First-principles data

Compound; Space group; System; experimental value; Functional; Result
C₂Ca₂La; R-3m; -; -; r2SCAN+D3(BJ); "density 3.365 g/cm³; mean distance to the nearest neighbour 2.575 Å; lattice constant a 3.875 Å; lattice constant c 27.67 Å; mean distance from the C site to its 6 nearest neighbours 2.640 Å"
CuMg₅; P-62m; -; -; DFT-r2SCAN; "density 2.603 g/cm³; mean distance to the nearest neighbour 2.951 Å; lattice constant a 5.308 Å; lattice constant c 4.838 Å; mean distance from the Cu site to its 12 nearest neighbours 3.004 Å"
germanium dioxide (GeO₂); Pna2₁; -; GeO2 (amorphous, vitreous): density = 3.637 g/cm³ (298 K); DFT-r2SCAN; "density 3.756 g/cm³; mean distance to the nearest neighbour 1.742 Å; lattice constant a 5.146 Å; lattice constant b 7.116 Å; lattice constant c 5.052 Å; mean distance from the Ge site to its 4 nearest neighbours 1.745 Å"
niobium (Nb); Im-3m; +2% biaxial strain in the (001) plane; unstrained Nb (bcc, Im-3m): density = 8.6 g/cm³ (293 K); DFT-r2SCAN; "density 8.438 g/cm³; mean distance to the nearest neighbour 2.876 Å; shortest distance from Nb to its first shell of neighbours 2.876 Å; longest distance from Nb to its first shell of neighbours 2.876 Å; strain normal to the (001) plane -2.381 %"
Al2Ge2O7; C2/m; -; -; DFT-HSE06; "density 4.406 g/cm³; mean distance to the nearest neighbour 1.767 Å; lattice constant a 5.947 Å; lattice constant b 8.305 Å; lattice constant c 4.854 Å; β of the conventional cell 101.9 °"
Ru₂TaV₃; P4/mmm; -; -; DFT-r2SCAN; "density 10.54 g/cm³; mean distance to the nearest neighbour 2.623 Å; lattice constant a 3.023 Å; lattice constant c 9.242 Å; mean distance from the Ta site to its 8 nearest neighbours 2.681 Å"
Ge₂Si₂TaTi; Amm2; -; -; DFT-r2SCAN; "density 7.840 g/cm³; mean distance to the nearest neighbour 2.706 Å; lattice constant a 4.675 Å; lattice constant b 4.675 Å; lattice constant c 8.338 Å; mean distance from the Ti site to its 10 nearest neighbours 2.729 Å"
CdPbSr₂Te₄; P2/m; -; -; DFT-r2SCAN; "density 6.002 g/cm³; mean distance to the nearest neighbour 3.206 Å; lattice constant a 7.991 Å; lattice constant b 4.610 Å; lattice constant c 8.017 Å; β of the conventional cell 109.7 °"
Bi₃F₄Se₄Y; P3m1; -; -; r2SCAN+D3(BJ); "density 7.144 g/cm³; mean distance to the nearest neighbour 2.450 Å; lattice constant a 8.132 Å; lattice constant c 4.496 Å; mean distance from Bi to its 3 nearest neighbours 2.551 Å; mean distance from Y to its 3 nearest neighbours 2.142 Å"
MoRe₂S₅Te; P3m1; -; -; rVV10; "density 7.141 g/cm³; mean distance to the nearest neighbour 2.467 Å; lattice constant a 3.272 Å; lattice constant c 18.97 Å; mean distance from the Re site to its 6 nearest neighbours 2.516 Å"
AsCsLi₄NaP; Pmm2; -; -; DFT-HSE06; "density 2.591 g/cm³; mean distance to the nearest neighbour 2.727 Å; lattice constant a 4.360 Å; lattice constant b 6.589 Å; lattice constant c 6.461 Å; mean distance from the Na site to its 20 nearest neighbours 3.867 Å"
Cu₃SbTe₄; I-42m; -; -; DFT-r2SCAN; "density 6.121 g/cm³; mean distance to the nearest neighbour 2.596 Å; lattice constant a 6.077 Å; lattice constant c 12.09 Å; mean distance from the Te site to its 4 nearest neighbours 2.633 Å"